DFT results

Q: What does MACE-MPA-0 (machine-learned potential) give for TiNbWN₃ (space group #6)?
A: The volume per atom is 10 Å3/atom.

Task: estimate the LDA result for InAl2As3 (space group P3m1).
Answer: volume per atom 24 Å3/atom